{"formula": "tetragonal ScPt5Zn4(110) slab", "sg": "P4/mmm", "case": "t_film = 4.1 Å", "xc": "hybrid DFT (HSE06)", "density of states within about 0.2 eV of the Fermi level [states/eV per atom]": 0.314}
{"formula": "Hf2CN", "sg": "I41/amd", "xc": "r2SCAN+D3(BJ)-ATM", "formation energy [eV/atom]": -1.63}
{"formula": "purple plague (gold dialuminide)", "case": "(311) facet, t_film = 9.1 Å", "xc": "hybrid DFT (HSE06)", "calculated band gap [eV]": 0.00, "experimental value": "bulk AuAl2 (Fm-3m): band gap 0 eV (a metal, no gap)"}
{"formula": "monoclinic Sc4Ni4GaSi3", "sg": "P2/m", "xc": "r2SCAN+rVV10", "remark": "doubtful: it includes the strain energy of another functional's geometry", "energy of mixing from ScNiGa and ScNiSi in the Imma structure [meV/atom]": 4.043}
{"formula": "L12 TiPd3", "case": "vanadium atom occupying a Ti lattice site, 1 of 8 replaced", "xc": "hybrid DFT (HSE06)", "remark": "doubtful: it includes the strain energy of another functional's geometry", "substitution energy [eV]": 0.54}
{"formula": "PdAgBr6", "sg": "C2/m", "xc": "r2SCAN+D3(BJ)", "lattice constant a [Å]": 6.580, "lattice constant b [Å]": 10.73, "lattice constant c [Å]": 6.702, "density [g/cm³]": 5.052, "mean distance to the nearest neighbour [Å]": 2.512, "mean distance from Ag to its 4 nearest neighbours [Å]": 2.613}
{"formula": "monoclinic Ca2MgCo2", "sg": "C2/m", "xc": "HISS", "magnetic moment [μB/atom]": 0.70}
{"formula": "orthorhombic CaZnS2", "sg": "Pmmn", "xc": "DFT-PBEsol", "density [g/cm³]": 3.696, "mean distance to the nearest neighbour [Å]": 2.553, "lattice constant a [Å]": 3.726, "lattice constant b [Å]": 5.478, "lattice constant c [Å]": 7.466, "mean distance from S to its 6 nearest neighbours [Å]": 2.675}
{"formula": "tetragonal Sc5MnCu4(101) slab", "sg": "P4/mmm", "case": "t_film = 12.5 Å", "xc": "HISS", "remark": "doubtful: it includes the strain energy of another functional's geometry", "surface energy [J/m2]": 1.66}
{"formula": "monoclinic SrMg6La5", "sg": "C2/m", "case": "neutral Mg vacancy (next to 6 La, 6 Mg and 2 Sr), 24-atom supercell, referenced to the pure elements", "xc": "PET-OMAD-S (machine-learned potential)", "formation energy [eV]": 0.72}
{"formula": "trigonal Ni2In3", "sg": "P-3m1", "case": "Au atom occupying a Ni lattice site, 1 of 12 replaced", "xc": "DFT-PBEsol", "density of states within about 0.4 eV of the Fermi level [states/eV per atom]": 0.329}
{"formula": "TiSi", "sg": "Cmcm", "case": "(010) surface, 4.7 Å film", "xc": "PET-OMat-S (machine-learned potential)", "surface energy [J/m2]": 1.61}
{"formula": "hexagonal Ti2CAs", "sg": "P63/mmc", "xc": "hybrid DFT (HSE06)", "elastic constant C33 [GPa]": 336.6, "elastic constant C44 [GPa]": 166.7, "Poisson's ratio (Hill average)": 0.329}
{"formula": "monoclinic La6NSe3S2(010) slab", "sg": "C2/m", "case": "t_film = 6.1 Å", "xc": "BEEF-vdW", "work function [eV]": 3.19}
{"formula": "orthorhombic NbVMo2B4(010) slab", "sg": "Amm2", "case": "t_film = 4.7 Å", "xc": "DFT (r2SCAN)", "mean distance to the nearest neighbour [Å]": 1.995, "distance between the film's outermost nuclei [Å]": 3.176, "shortest distance between two atoms [Å]": 1.709}
{"formula": "tetragonal Ba2NiN2(001) slab", "sg": "I4/mmm", "case": "t_film = 18.9 Å", "xc": "DFT (r2SCAN)", "magnetic moment [μB/atom]": 0.40}